Computed values

With HSE06 on r²SCAN geometries, we obtain for an In atom (neighbours O at 2.13, 2.17, 2.20 and 2.32 Å; nearest metal Zn at 2.97 Å; 2.26 Å from the defect) with the most spin in its sphere at an O vacancy (charge +1; the missing O was bonded to 2 In, 1 Ga and 1 Zn; nearest metals Zn at 2.2 Å, In at 2.3 Å, In at 2.3 Å, Ga at 2.5 Å and Zn at 3.3 Å) in a-InGaZnO₄ (remark: a learned potential made the glass; the structure isn't a minimum in HSE06; it may ionize in a larger cell; this form is never the stable one in HSE06) a site-projected s spin magnetisation (PAW sphere) of 0.179 electrons, a p component of the local spin magnetization in the PAW sphere of 0.076 electrons and a d-projected spin population within the atomic PAW sphere of 0.003 electrons.
With LAK on r²SCAN geometries, we obtain for an In atom (neighbours O at 2.07, 2.13, 2.13 and 2.18 Å; nearest metal Ga at 2.95 Å; 1.92 Å from the defect) at an O vacancy (charge +1; the missing O was bonded to 2 In and 1 Ga; nearest metals Ga at 1.7 Å, In at 1.9 Å, In at 2.7 Å, Ga at 3.1 Å and Ga at 3.2 Å) in amorphous InGaO_x (In/Ga = 1/1) (remark: a learned potential made the glass; this form is never the stable one in HSE06) a site-projected s spin magnetisation (PAW sphere) of 0.044 electrons, a p component of the local spin magnetization in the PAW sphere of 0.051 electrons and a d-projected spin population within the atomic PAW sphere of 0.013 electrons.
Calculations on an O atom (neighbours Ga at 1.87 Å (which has 4 O), Zn at 1.98 Å (4 O), Ga at 2.21 Å (4 O), Zn at 2.21 Å (4 O), Zn at 2.49 Å (5 O); 2.88 Å from the defect) at an O vacancy (charge +1; the missing O was bonded to 1 Ga and 2 Zn; nearest metals Zn at 1.8 Å, Ga at 1.8 Å, Ga at 2.8 Å, Zn at 2.9 Å and Zn at 3.4 Å) in amorphous indium gallium zinc oxide with an atomic ratio of In:Ga:Zn = 1:3:6 with LAK on r²SCAN geometries (remark: a learned potential made the glass; it may ionize in a larger cell; this form is never the stable one in HSE06) yield a site-projected s spin magnetisation (PAW sphere) of 0.007 electrons and a p component of the local spin magnetization in the PAW sphere of 0.036 electrons.
Calculations on an H atom (neighbours Ga at 1.53 Å (which has 3 O); nearest O at 2.71 and 2.72 Å) at an O vacancy holding one H (charge 0; as H on metal; the missing O was bonded to 3 Ga; nearest metals Ga at 1.8 Å, Ga at 2.0 Å, Ga at 2.1 Å, Ga at 3.2 Å and Ga at 3.4 Å) in amorphous Ga2O3 with LAK on r²SCAN geometries (remark: a learned potential made the glass; this form is never the stable one in HSE06) yield a site-projected s spin magnetisation (PAW sphere) of 0.017 electrons.
Calculations on an O atom (neighbours Ga at 1.83 Å (which has 3 O), Ga at 1.87 Å (4 O), Zn at 2.04 Å (4 O); 1.96 Å from the defect) at an O vacancy holding one H (charge 0; as H on metal; the missing O was bonded to 2 Ga and 1 Zn; nearest metals Zn at 1.9 Å, Ga at 1.9 Å, Ga at 2.3 Å, Zn at 3.3 Å and Ga at 3.3 Å) in amorphous GaZnO_x (Ga/Zn = 1/1) with r2SCAN meta-GGA (remark: a learned potential made the glass; this form is never the stable one in HSE06) yield a site-projected s spin magnetisation (PAW sphere) of 0.005 electrons and a p component of the local spin magnetization in the PAW sphere of 0.077 electrons.
Calculations on an In atom (neighbours O at 1.98, 2.07, 2.11 and 2.11 Å; nearest metal Zn at 3.07 Å; 2.64 Å from the defect) at an O vacancy (charge +1; the missing O was bonded to 1 In, 1 Ga and 2 Zn; nearest metals Ga at 1.6 Å, Zn at 1.8 Å, In at 2.6 Å, Zn at 2.8 Å and Ga at 3.4 Å) in amorphous indium gallium zinc oxide with an atomic ratio of In:Ga:Zn = 1:3:2 with r2SCAN meta-GGA (remark: a learned potential made the glass; this form is never the stable one in HSE06) yield a site-projected s spin magnetisation (PAW sphere) of -0.001 electrons, a p component of the local spin magnetization in the PAW sphere of -0.002 electrons and a d-projected spin population within the atomic PAW sphere of 0.001 electrons.
With LAK on r²SCAN geometries, we obtain for a Ga atom (neighbours O at 1.77, 1.83 and 1.83 Å; H at 1.73 Å; nearest metal Zn at 2.73 Å; 1.73 Å from the defect) at an O vacancy holding two H (charge +1; as two H on metals; the missing O was bonded to 2 Ga and 1 Zn; nearest metals Zn at 1.8 Å, Ga at 1.9 Å, Ga at 2.2 Å, Ga at 3.0 Å and Ga at 3.3 Å) in amorphous GaZnO_x (Ga/Zn = 2/1) (remark: a learned potential made the glass; the structure isn't a minimum in HSE06; this form is never the stable one in HSE06) a site-projected s spin magnetisation (PAW sphere) of -0.002 electrons, a p component of the local spin magnetization in the PAW sphere of 0.021 electrons and a d-projected spin population within the atomic PAW sphere of 0.021 electrons.
Calculations on an In atom (neighbours O at 2.12, 2.15, 2.21, 2.22, 2.27 and 2.27 Å; nearest metal Ga at 2.99 Å; 4.83 Å from the defect) at an O vacancy (charge +1; the missing O was bonded to 2 Ga and 1 Zn; nearest metals Ga at 1.6 Å, Zn at 2.6 Å, Ga at 2.7 Å, Ga at 2.9 Å and Ga at 3.1 Å) in amorphous indium gallium zinc oxide with an atomic ratio of In:Ga:Zn = 1:2:1 with r2SCAN meta-GGA (remark: a learned potential made the glass; this form is never the stable one in HSE06) yield a site-projected s spin magnetisation (PAW sphere) of 0.002 electrons, a p component of the local spin magnetization in the PAW sphere of 0.001 electrons and a d-projected spin population within the atomic PAW sphere of 0.001 electrons.